With transition-state theory on r2SCAN on r2SCAN+rVV10 geometries, we obtain for one HF molecule in amorphous sp²-bonded BN (remark: not checked against measurements; the glass is a bond-switching model; for the intact gas, which may also react with the glass; may be too low, as a cell with no path isn't counted; uncertain by an order of magnitude or more; a real film may be far more permeable; in some cells the gas reacts beyond the saddle) a log10 of the permeation coefficient in mol/(m·s·Pa) (low-pressure limit, 200 °C, median of 2 cells) of -29.8 and a log10 of the permeation coefficient in mol/(m·s·Pa) (low-pressure limit, 400 °C, median of 2 cells) of -25.3.

Calculations on one CO2 molecule in porous carbon-doped oxide (SiCOH) with a methyl-to-silicon ratio of 2:3 (Si₂₇C₁₈O₄₅H₅₄ supercell) (one amorphous cell, at the diffusion path's bottleneck, nearest atom 2.68 Å from its center in the gas-free matrix, minimum penetrant–matrix distance C–H 2.72 Å) with transition-state theory on r2SCAN+rVV10 (remark: not checked against measurements; the glass is a bond-switching model; may hold only below about 10^5 Pa; a lower path may be missing; uncertain by an order of magnitude or more; a real film may be far more permeable) yield a cell-specific log10 permeability (mol/(m s Pa), dilute gas, T = 25 °C) of -10.9.

With transition-state theory on r2SCAN on r2SCAN+rVV10 geometries, we obtain for one HCl molecule in SiO₂ glass with six Si atoms per OH group (represented by Si₃₆O₇₅H₆) (remark: not checked against measurements; the glass is a bond-switching model; may hold only below about 10^5 Pa; uncertain by an order of magnitude or more; a real film may be far more permeable; in some cells the top is approximate, as no saddle converged, or a lower path may be missing) a log10 of the permeation coefficient in mol/(m·s·Pa) (low-pressure limit, 25 °C, median of 5 cells) of -32.9.

Calculations on one CO2 molecule in hydrogenated amorphous silicon carbide (SiC:H) with 42% H (modelled as Si40C44H60) (at one cell's bottleneck, centred 1.45 Å from the nearest atom of the undisturbed glass, closest contact O to H 2.07 Å) with transition-state theory on r2SCAN+rVV10 (remark: not checked against measurements; the glass is a bond-switching model; for the intact gas, which may also react with the glass; the barrier is only a lower bound for its path; uncertain by an order of magnitude or more; a real film may be far more permeable) yield a cell-specific log10 permeability (mol/(m s Pa), dilute gas, T = 25 °C) of -46.0, a cell-specific log10 permeability (mol/(m s Pa), dilute gas, T = 200 °C) of -34.9 and a cell-specific log10 permeability (mol/(m s Pa), dilute gas, T = 400 °C) of -29.2.

Calculations on one He atom in amorphous SiO2 of ordinary density, built by bond switching with transition-state theory on r2SCAN on r2SCAN+rVV10 geometries (remark: the same calculation in r2SCAN+rVV10 missed its lab check on average over such films; the glass is a bond-switching model; uncertain by an order of magnitude or more; this model of silica is too open, and so too permeable) yield a log10 of the permeation coefficient in mol/(m·s·Pa) (low-pressure limit, 25 °C, median of 5 cells) of -15.7, a log10 of the permeation coefficient in mol/(m·s·Pa) (low-pressure limit, 200 °C, median of 5 cells) of -14.7, a log10 of the permeation coefficient in mol/(m·s·Pa) (low-pressure limit, 400 °C, median of 5 cells) of -14.2 and a log10 of the permeation coefficient in mol/(m·s·Pa) (low-pressure limit, 900 °C, median of 5 cells) of -13.6.

With transition-state theory on PBE0-D3(BJ) on r2SCAN+rVV10 geometries, we obtain for one NO molecule in a-SiOC (9 at.% C, H-free, Si₄₂C₁₀O₆₄ supercell) (remark: not checked against measurements; the glass is a bond-switching model; the search can miss sites where the gas takes an electron or reacts; uncertain by an order of magnitude or more; a real film may be far more permeable; in some cells what the saddle joins is unconfirmed, or the top is approximate, as no saddle converged, or the barrier is only a lower bound for its path) a log10 of the permeation coefficient in mol/(m·s·Pa) (low-pressure limit, 25 °C, median of 5 cells) of -22.5, a log10 of the permeation coefficient in mol/(m·s·Pa) (low-pressure limit, 200 °C, median of 5 cells) of -19.9, a log10 of the permeation coefficient in mol/(m·s·Pa) (low-pressure limit, 400 °C, median of 5 cells) of -18.5 and a log10 of the permeation coefficient in mol/(m·s·Pa) (low-pressure limit, 900 °C, median of 5 cells) of -16.9.

With transition-state theory on r2SCAN+rVV10, we obtain for one CO molecule in hydrogen-containing amorphous carbon (36 at.% H, cell formula C₉₆H₅₄) (bottleneck of one simulation box, all-C ring of size 17, nearest atom of the unperturbed glass 1.63 Å from the center, minimum guest–host separation r(O···H) = 2.03 Å) (remark: not checked against measurements; the glass is a bond-switching model; for the intact gas, which may also react with the glass; uncertain by an order of magnitude or more; a real film may be far more permeable) a cell-specific log10 permeability (mol/(m s Pa), dilute gas, T = 25 °C) of -45.4, a cell-specific log10 permeability (mol/(m s Pa), dilute gas, T = 200 °C) of -34.5 and a cell-specific log10 permeability (mol/(m s Pa), dilute gas, T = 400 °C) of -28.9.

Calculations on one Ne atom in amorphous SiOCN with 11 at.% H (Si₄₀O₄₀N₁₈C₁₀H₁₄ model) (at the bottleneck of one simulation cell, in a ring of 8 Si, 1 C, 2 N and 5 O atoms, centered 2.13 Å from the nearest atom of the unperturbed glass, shortest contact Ne–H 2.23 Å) with transition-state theory on r2SCAN+rVV10 (remark: not checked against measurements; the glass is a bond-switching model; uncertain by an order of magnitude or more; a real film may be far more permeable) yield a cell-specific log10 permeability (mol/(m s Pa), dilute gas, T = 25 °C) of -13.9, a cell-specific log10 permeability (mol/(m s Pa), dilute gas, T = 200 °C) of -13.7 and a cell-specific log10 permeability (mol/(m s Pa), dilute gas, T = 400 °C) of -13.6.

With transition-state theory on r2SCAN+rVV10, we obtain for one H2 molecule in non-crystalline SiCN hydrogenated to 39 at.% H (cell formula Si₃₆N₂₂C₂₈H₅₄) (remark: not checked against measurements; the glass is a bond-switching model; uncertain by an order of magnitude or more; a real film may be far more permeable; in some cells what the saddle joins is unconfirmed, or the top is approximate, as no saddle converged) a log10 of the permeation coefficient in mol/(m·s·Pa) (low-pressure limit, 25 °C, median of 5 cells) of -16.1, a log10 of the permeation coefficient in mol/(m·s·Pa) (low-pressure limit, 200 °C, median of 5 cells) of -14.8 and a log10 of the permeation coefficient in mol/(m·s·Pa) (low-pressure limit, 400 °C, median of 5 cells) of -14.1.

Calculations on one CO molecule in organosilicate glass (SiCOH) with one methyl group to three Si (modelled as Si30C10O55H30) with transition-state theory on r2SCAN+rVV10 (remark: not checked against measurements; the glass is a bond-switching model; uncertain by an order of magnitude or more; a real film may be far more permeable; in some cells the gas only turns or shifts at the saddle, or the top is approximate, as no saddle converged, or a lower path may be missing) yield a log10 of the permeation coefficient in mol/(m·s·Pa) (low-pressure limit, 25 °C, median of 5 cells) of -21.9, a log10 of the permeation coefficient in mol/(m·s·Pa) (low-pressure limit, 200 °C, median of 5 cells) of -19.3 and a log10 of the permeation coefficient in mol/(m·s·Pa) (low-pressure limit, 400 °C, median of 5 cells) of -17.9.

With transition-state theory on rev-vdW-DF2 on r2SCAN+rVV10 geometries, we obtain for one Ar atom in phosphosilicate glass (PSG) with P:Si = 1:8 (Si₃₂P₄O₇₄ model) (remark: not checked against measurements; the glass is a bond-switching model; uncertain by an order of magnitude or more; a real film may be far more permeable) a log10 of the permeation coefficient in mol/(m·s·Pa) (low-pressure limit, 25 °C, median of 5 cells) of -34.7, a log10 of the permeation coefficient in mol/(m·s·Pa) (low-pressure limit, 200 °C, median of 5 cells) of -27.1, a log10 of the permeation coefficient in mol/(m·s·Pa) (low-pressure limit, 400 °C, median of 5 cells) of -23.2 and a log10 of the permeation coefficient in mol/(m·s·Pa) (low-pressure limit, 900 °C, median of 5 cells) of -19.3.

With transition-state theory on r2SCAN+rVV10, we obtain for one H2O molecule in amorphous Si2N2O (at one cell's bottleneck, in a ring of 7 Si, 6 N and 1 O atoms, centred 0.96 Å from the nearest atom of the undisturbed glass, closest contact H to O 1.38 Å) (remark: not checked against measurements; a learned potential made the glass; may hold only below about 10^2 Pa; for the intact gas, which may also react with the glass; uncertain by an order of magnitude or more; a real film may be far more permeable) a cell-specific log10 permeability (mol/(m s Pa), dilute gas, T = 25 °C) of -63.2.

Calculations on one N2 molecule in a-SiN:H ([H] = 20 at.%, cell composition Si₄₄N₆₂H₂₆) (diffusion bottleneck in a single cell, Si7N7 ring, centred 1.82 Å from the closest atom of the pristine glass, closest contact N···H at 2.21 Å) with transition-state theory on r2SCAN+rVV10 (remark: not checked against measurements; the glass is a bond-switching model; for the intact gas, which may also react with the glass; uncertain by an order of magnitude or more; a real film may be far more permeable) yield a cell-specific log10 permeability (mol/(m s Pa), dilute gas, T = 25 °C) of -65.2, a cell-specific log10 permeability (mol/(m s Pa), dilute gas, T = 200 °C) of -46.9 and a cell-specific log10 permeability (mol/(m s Pa), dilute gas, T = 400 °C) of -37.5.

With transition-state theory on PBE0-D3(BJ) on r2SCAN+rVV10 geometries, we obtain for one H2O molecule in HfAl₂O₅ with an amorphous structure (remark: not checked against measurements; a learned potential made the glass; for the intact gas, which may also react with the glass; may be too low, as a cell with no path isn't counted; uncertain by an order of magnitude or more; a real film may be far more permeable; in some cells the gas reacts beyond the saddle) a log10 of the permeation coefficient in mol/(m·s·Pa) (low-pressure limit, 200 °C, median of 2 cells) of -35.1 and a log10 of the permeation coefficient in mol/(m·s·Pa) (low-pressure limit, 400 °C, median of 2 cells) of -29.6.

With transition-state theory on PBE0-D3(BJ) on r2SCAN+rVV10 geometries, we obtain for one Kr atom in Al₂O₃ with an amorphous structure (remark: not checked against measurements; a learned potential made the glass; uncertain by an order of magnitude or more; a real film may be far more permeable; in some cells the gas only turns or shifts at the saddle, or one of the path's saddles is unconfirmed, so the barrier may be too low, or a lower path may be missing, or the top is approximate, as no saddle converged) a log10 of the permeation coefficient in mol/(m·s·Pa) (low-pressure limit, 25 °C, median of 5 cells) of -119.9, a log10 of the permeation coefficient in mol/(m·s·Pa) (low-pressure limit, 200 °C, median of 5 cells) of -80.8 and a log10 of the permeation coefficient in mol/(m·s·Pa) (low-pressure limit, 400 °C, median of 5 cells) of -61.0.

Calculations on one He atom in amorphous Al3O3N with transition-state theory on r2SCAN+rVV10 (remark: not checked against measurements; a learned potential made the glass; uncertain by an order of magnitude or more; a real film may be far more permeable) yield a log10 of the permeation coefficient in mol/(m·s·Pa) (low-pressure limit, 25 °C, median of 5 cells) of -46.3, a log10 of the permeation coefficient in mol/(m·s·Pa) (low-pressure limit, 200 °C, median of 5 cells) of -34.2 and a log10 of the permeation coefficient in mol/(m·s·Pa) (low-pressure limit, 400 °C, median of 5 cells) of -28.1.